Simulation summary

crystal & case & functional & remark & ΔEel for the reaction [eV] & free energy of reaction, ΔGr, at 200 °C and a partial pressure of 1 bar for each gas [eV] & free energy of reaction, ΔGr, at 300 °C and a partial pressure of 1 bar for each gas [eV] & free energy of reaction, ΔGr, at 400 °C and a partial pressure of 1 bar for each gas [eV] \\
\hline
reaction Ru(acac)2(CO)2(g) + 3 HCHO(g) → Ru(s) + 3 C2H2(g) + 9 CO(g) + 7 H2(g) & acac: acetylacetonate & optB88-vdW//rev-vdW-DF2 & this method missed its lab check, putting depositions too far uphill & 16.40 & 4.09 & 1.95 & -0.20 \\
the reaction MoF6(g) + 3 CH3CH(CH3)OH(g) → Mo(s) + 3 CH3C(CH3)O(g) + 6 HF(g) & - & RPBE//rev-vdW-DF2 & this method missed its lab check, putting depositions too far uphill & 2.90 & -1.13 & -1.89 & -2.65 \\